Simulation summary

crystal & symmetry & theory & mixing enthalpy with respect to Pnma Sb$_{2}$Se$_{3}$ and Pnma Bi$_{2}$Se$_{3}$ [meV atom⁻¹] \\
\hline
BiSbSe3 & Pmn21 & HSE06+D3(BJ) & 7.160 \\